Calculated properties

[harmonic transition-state theory on RPBE//rev-vdW-DF2] CH3NCHO* + O* → CH3NCO* + OH* step on the (111) surface of Cu: log10 of the forward rate constant in s⁻¹ at 200 °C, per site at unit coverages = -4.5, log10 of the forward rate constant in s⁻¹ at 300 °C, per site at unit coverages = -1.3, log10 of the forward rate constant in s⁻¹ at 400 °C, per site at unit coverages = 0.9, log10 kb (s⁻¹ per site, unit coverages) at 300 °C = 0.6
[r²SCAN+rVV10] MoO2Cl2 on bare wurtzite-structured ZnO(10-10), adsorbed as the whole molecule, 0.75 per square nanometre (remark: partly dissociated, with a bond stretched by over 18%; at best metastable, as a reacted form is lower in r2SCAN+rVV10): deformation energy of the surface = 1.42 eV, distortion energy of the adsorbate, E_dist,ads = 2.69 eV, interaction energy of adsorbate and substrate frozen in their adsorbed geometries = -6.90 eV, nonlocal dispersion contribution to the adsorption energy = -0.42 eV, adsorption ΔZPE = 0.03 eV, highest harmonic wavenumber of the adsorbate = 1028 cm^-1
[r²SCAN] amorphous In-Ga-Zn oxide (In:Ga:Zn = 1:1:4), O atom (bonded to 1 Ga and 2 Zn; to 1 In, 1 Ga and 2 Zn without the defect; 2.81 Å from the defect) at interstitial H (charge -1; as a hydroxyl; nearest metals In at 2.4 Å, Zn at 2.5 Å, In at 2.6 Å, Zn at 2.6 Å and Ga at 3.5 Å) (remark: such values missed their lab check; a learned potential made the glass; it may ionize in a larger cell; metals trap two of the electrons, and in HSE06 such forms are almost never as stable as charge +1): electric quadrupole coupling constant C_Q of the O-17 nucleus = 4.75 MHz, asymmetry parameter of the nuclear quadrupole interaction = 0.69
[ωB97M-V//ωB97X-D3(BJ)] gas-phase fragmentation of WO(NH2)2⁺ to O⁺ and neutral W(NH2)2 (remark: not checked against measurements; a ground state's spin is unsure): dissociation energy at 0 K = 14.61 eV
[RPBE//r²SCAN+rVV10] 2×2 adatom structure of clean Ge(111), reaction SiH2Cl2(g) → SiHCl2* + H* (dissociative adsorption; SiHCl2 goes to the Ge rest atom and H to the Ge adatom) at an adatom and the nearest rest atom (bare Ge and bare Ge), 1.66 nm² simulation cell (remark: r2SCAN+rVV10 missed its lab check on barriers): Ea (relative to the adsorbed state) = 0.80 eV, energy of the transition state above the separated reactants = 1.00 eV, reverse barrier = 0.30 eV, overall barrier height, largest energy difference between any state and a later, higher one = 1.00 eV
[DD-r²SCAN] zinc-blende gallium monophosphide, complex formed by a H interstitial defect and a H interstitial defect, minimum-energy configuration at every charge state (remark: not checked against measurements): lowest eigenvalue of the elastic dipole tensor in charge state 0 (positive for lattice expansion) = 2.9 eV, P2 (q = 0), elastic dipole tensor eigenvalue with P1 ≤ P2 ≤ P3 (positive for expansion) = 3.6 eV, largest principal value of the elastic dipole tensor in charge state 0 (positive for lattice expansion) = 3.6 eV
[r²SCAN+rVV10] wurtzite-structure (B4) CoO(0001) with 5.7 bridging OH per nm², standing in for the native oxide of cobalt, reaction Mo(NMe2)4 → Mo(NMe2)3* + NMe2* (with further changes of bonds; Mo(NMe2)4 = tetrakis(dimethylamido)molybdenum), 1.40 nm² periodic slab model (remark: this method missed its lab check on barriers; an electron probably moves on adsorption; includes a rearrangement of the surface): activation energy Ea referenced to the adsorbed state = 0.77 eV
[one-shot HSE06 on r²SCAN+rVV10 orbitals and geometries] a free-standing (101) film of 5 cation layers cut from tetragonal (P42/nmc) ZrO2, indexed on a 3.6 × 3.6 × 5.2 Å cell, at +1.5% biaxial strain, bare (remark: this method missed its lab check; it may have no barrier to the lower form; only metastable; the k-mesh can miss a band edge): ionization energy from the bulk VBM averaged over both surfaces = 8.18 eV
[binary-encounter-Bethe (BEB) theory on Hartree-Fock orbitals with an ωB97M-V threshold] gaseous SiCl2(NEtMe), name: dichloro(ethylmethylamido)silicon (remark: not checked against measurements): electron-impact total ionization cross section (TICS) at 50 eV = 17.7 Å², electron-impact total ionization cross section (TICS) at 70 eV = 18.8 Å², electron-impact total ionization cross section (TICS) at 100 eV = 18.2 Å², electron-impact total ionization cross section (TICS) at 200 eV = 14.3 Å², electron-impact total ionization cross section (TICS) at 500 eV = 8.28 Å², electron-impact total ionization cross section (TICS) at 1000 eV = 4.99 Å²
[r²SCAN+rVV10] OSG (SiCOH) with two methyl groups per three Si atoms (modeled as Si27C18O45H54), reaction Si-CH3 + H2 → Si-H + CH4 of one molecule with one Si-CH3 bond, TS geometry, one site chosen for a low TS energy (before reaction: bond length 1.83 Å, Si under attack bound to 3 O and 1 C, departing C bound to 3 H and 1 Si at 110°, 111° and 113° from the bond) (remark: the glass is a bond-switching model; other bonds change too): q_Bader(attacked Si) = 3.19 e, Bader charge on the leaving C atom = -0.54 e, net atomic charge of the molecule's attacking H from Bader analysis = -0.50 e, transferred-H Bader charge = 0.12 e
[a collision-limit estimate on ωB97M-V//PBE0-D3(BJ)] the gas-phase reaction [HfPh4]2 → 2 HfPh4 (remark: not checked against measurements; at the collision or kT/h limit): log10 of an upper bound on the high-pressure rate constant in s⁻¹ at 300 °C = 13.1
[HSE] c-boron monophosphide, Cl-for-P substitution (remark: unreliable, as a larger cell changes the relaxation energy greatly): avg. phonon energy (e⁻ capture at q = +2) = 56 meV
[HSE] monoclinic hafnium(IV) oxide in P21/c, #14, missing O atom, 3-coordinate O site, mean O–Hf bond length 2.08 Å, spin-only moments 0 μB (charge +2) and 1 μB (charge +1) (remark: such energies were too low in their lab check): vertical transition energy for radiative electron capture, initial charge state +2 = 0.81 eV, E_opt (vertical), electron photoionization to the conduction band from charge +1 = 3.34 eV
[HSE06 on r²SCAN+rVV10 geometries] ZrO2 with the monoclinic P21/c structure, Cd acceptors on 3.12% of the cation sublattice, O-site vacancies (1.56%) providing charge compensation, σ = 0, single SQS configuration, Zr31CdO63 (remark: not checked against measurements): highest occupied level relative to that of the polar Pca2_1 phase, aligned at the anions = -0.09 eV, conduction-band offset relative to the polar Pca21 phase (anion-aligned) = 0.30 eV
[r²SCAN] S substituting for Si at the metastable form of the coincidence interface of Si-terminated NiSi2(111) with N-terminated TiN(111), one solute atom per 0.88 nm², with TiN strained -2.8% and -2.8% to fit a 7:12 surface-cell match at 10.9° rotation (remark: not checked against measurements; an idealized interface, with no sites tried inside the TiN; the clean interface may be only metastable; the conductor would break within itself first; the fracture surfaces are metastable): fracture-surface segregation energy of a substitutional solute relative to bulk NiSi2, solute on the NiSi2 side (negative if bound) = -3.05 eV
[B2GP-PLYP-D3(BJ)//ωB97X-D3(BJ)] gaseous Ta(NtBu)(NMe2), name: (tert-butylimido)(dimethylamido)tantalum (remark: not checked against measurements): vertical ionisation energy (VIE) = 6.02 eV, AIE = 5.93 eV, vertical electron affinity EA_v = 0.26 eV, EA_ad = 0.48 eV, anion vertical detachment energy = 1.09 eV
[HSE06 ΔSCF on r²SCAN geometries] low-density a-InGaZnO4 model with ρ = 5.53 g·cm⁻³, Zn atom (neighbours O at 1.86, 1.92, 2.08 and 2.09 Å; nearest metal Zn at 2.89 Å; 2.42 Å from the defect) at interstitial H (charge +1; as a hydroxyl; nearest metals Zn at 2.4 Å, Zn at 2.4 Å, Zn at 2.4 Å, Ga at 2.4 Å and In at 2.7 Å) (remark: not checked against measurements; a learned potential made the glass; without the cell's charged background, about 0.2 eV higher per unit of positive charge): Zn 2p core-level binding energy shift relative to the Zn average in the defect-free film = 0.29 eV
[ωB97M-V//ωB97X-D3(BJ)] gas-phase dissociative electron attachment e⁻ + InMe2(NEtMe) → InMe(NEtMe)⁻ + CH3 (remark: not checked against measurements): 0 K thermochemical threshold energy = 1.15 eV
[r²SCAN-D4/SMD//B3LYP-D4] aqueous cleavage of the Si-O bond of Si(OSi(OH)3)(OH)2-OSi(OH)3 (a cluster model of SiO2) by HF, associative attack at 1 molar etchant, with 3 more water molecules included explicitly (remark: this method missed its lab check): G_rel of the reactant complex (RC) at 25 °C, with the infinitely separated reactants set to zero = -3.8 kJ mol⁻¹, G_rel of the 1st TS (forming Si–F bond, 25 °C, zero at separated reactants) = 41.9 kJ mol⁻¹, ΔG of the first intermediate (adduct) vs. separated reactants at 25 °C = 27.5 kJ mol⁻¹, relative Gibbs energy of TS2 (hydrogen transfer, 25 °C, separated reactants as zero) = 25.9 kJ mol⁻¹, ΔG of the second intermediate vs. separated reactants (adduct, 25 °C) = 27.7 kJ mol⁻¹, relative Gibbs energy of TS3 (Si-O scission, 25 °C, separated reactants = 0) = 30.0 kJ mol⁻¹
[RPBE//rev-vdW-DF2] CH3C(O)CHC(CH2)O* + O* → CH2C(O)CHC(CH2)O* + OH* step on the (10-15) surface of Ru (remark: not checked against measurements): ΔrE for separately adsorbed species = -0.11 eV
[ωB97M-V/C-PCM//B3LYP-D4] H3PO4-promoted Si–N hydrolysis of the silicon nitride model cluster Si(NHSiH3)(NH2)2-NHSiH3 in water, associative attack at 1 molar etchant, with 3 more water molecules included explicitly (remark: this method missed its lab check; in ωB97M-V/SMD it lies below a neighboring minimum, so is no barrier from that side): G(TS3, 2 H transfers) − ΣG(isolated reactants) at 25 °C = 24.4 kJ mol⁻¹, TS4 Gibbs energy ΔG referenced to the separate reactants at 25 °C (transfer of hydrogen) = -7.4 kJ mol⁻¹, Gibbs free energy of TS5 (H transfer) relative to the separated reactants at 25 °C = 5.3 kJ mol⁻¹
[r²SCAN+rVV10] alpha-As2Te3 in C2/m, P on As's site, on the 4i site with 3 Te neighbours at a mean 2.67 Å: r_min(P–Te), charge state q = 0 = 2.51 Å, displacement of P from the lattice site in charge state 0 = 0.12 Å
[LAK ΔSCF on r²SCAN geometries] In-Ga-Zn oxide (amorphous, 4:2:3 metal atomic ratio), O atom (of a hydroxyl; neighbours Ga at 1.97 Å (which has 4 O), Zn at 1.97 Å (4 O), In at 2.33 Å (6 O); H at 0.977 Å; 0.98 Å from the defect) at interstitial H (charge -1; as a hydroxyl; nearest metals Ga at 2.4 Å, Zn at 2.5 Å, Ga at 2.8 Å, Ga at 2.9 Å and In at 3.0 Å) (remark: a learned potential made the glass; it may ionize in a larger cell; metals trap two of the electrons, and in HSE06 such forms are almost never as stable as charge +1; includes a lasting rearrangement of the glass; without the cell's charged background, about 0.2 eV higher per unit of positive charge): O 1s core-level binding energy shift relative to the O average in the defect-free film = 1.21 eV
[PBEsol on HSE06 geometries] ordered Hf0.5Zr0.5O2 in Pc, #7, complex formed by a N-for-O substitution and a missing O atom, polar orthorhombic phase, Hf and Zr in alternate (001) planes, charge 0, spin 1/2, on the O site with 1 Hf and 2 Zr at a mean 2.11 Å and the O site with 2 Hf and 2 Zr at a mean 2.19 Å, about C1 symmetry, nucleus: N with 2 Zr at 2.07 to 2.23 Å and 2 Hf at 2.13 to 2.15 Å, part of the defect, 4.47 Å from the atom with the most spin (remark: the sign means little, as η is near 1): ¹⁴N quadrupole coupling constant e²qQ/h = -0.64 MHz
[r²SCAN+rVV10//rev-vdW-DF2] sublimation 1/2 Mg2(thd)2(dmamp)2(s) → MgC17H33NO3(g), molecular crystal, sp. gr. P-1, Z(primitive) = 1 (remark: the same calculation in rev-vdW-DF2 missed its lab check on differences between like compounds): sublimation energy at 0 K without ZPE = 218.6 kJ mol⁻¹, subl. enthalpy (298 K, ΔE_static − 2RT approximation) = 213.6 kJ mol⁻¹
[rev-vdW-DF2//r²SCAN+rVV10] amorphous MoO3, OH coverage 4.1 nm⁻² (native MoOx model), reaction O-H* + MoCl5 → O-MoCl4* + HCl at a full inhibitor layer of aniline (bound by aniline + OH* → C6H6N* + H2O; 2.7 per nm²), 1.46 nm² periodic slab model (remark: not checked against measurements; one patch of a glass that a learned potential made): reaction energy from the separated reactants to the separated products = -0.71 eV
[HSE06+rVV10 on r²SCAN+rVV10 geometries] free-standing monolayer 1H-WSe2 with a vacancy of one W and three of its Se neighbours (cut from the upper face), 77-atom supercell of the sheet: highest filled level relative to the vacuum (upper face) = -5.39 eV, lowest empty level relative to the vacuum (upper face) = -4.20 eV
[HSE] oxygen vacancy (V_O) close to the interface between amorphous Al2O3 and amorphous In3GaZn2O8, 2.1 Å into the amorphous Al2O3 from interface 2, total charge +1, reaction: H in the O vacancy → the vacancy + H on a nearby anion (remark: one path at one site in one model; the products have a lower arrangement; not checked against measurements): reverse barrier = 0.53 eV, ΔE_rxn = 2.37 eV
[r²SCAN] alpha-Al2O3 in R-3c, Mg on Al's site next to interstitial H, charge 0: Bader effective charge of an individual O atom at a distance of 1.4 Å from the defect center = -1.55 e, Bader effective charge of an individual O atom at a distance of 1.6 Å from the defect center = -1.64 e, q_Bader(O) averaged over 2 atoms 2.1 Å from the defect center = -1.65 e, q_Bader(Al) averaged over 2 atoms 2.5 Å from the defect center = 2.51 e, Bader effective charge of an individual O atom at a distance of 2.5 Å from the defect center = -1.66 e, Bader effective charge of an individual O atom at a distance of 2.6 Å from the defect center = -1.67 e
[transition-state theory on r²SCAN+rVV10] hydrogenated a-SiC containing 42 atom % H (Si40C44H60 supercell), reaction Si-H + NH3 → Si-NH2 + H2 of one molecule with one Si-H bond, at one 1.49 Å bond picked as typical, with the attacked Si bonded to 1 H, 2 C and 1 Si, and the leaving H to 1 Si (remark: not checked against measurements; the glass is a bond-switching model; no tunnelling or back reaction): log₁₀(k0/s⁻¹) at 900 °C, with the zero-point term absorbed into the prefactor k0 = 12.0
[ωB97X-D3(BJ)] reactant complex of the gas-phase reaction Si(CH3)3(N(CH3)2) + Si(OOH)(OSiH3)3 → Si(CH3)3(OOSi(OSiH3)3) + HN(CH3)2, singlet; second reactant: a molecular model of a hydroperoxide; surface modeled: silica: r(Si–N) of the scissile bond = 1.77 Å, Mayer bond order of the reaction's scissile Si–N bond = 0.90, r(H–O) of the scissile bond = 1.01 Å, Mayer bond order of the reaction's scissile H–O bond = 0.88, Si–O distance (bond formed in the reaction) = 3.71 Å, Mayer bond index of the Si-O bond that the reaction creates = 0.00
[r²SCAN] ZrTi2Ni9 in R-3m, #166: lattice parameter a (hexagonal setting) = 5.124 Å, c-axis length of the hexagonal unit cell = 18.796 Å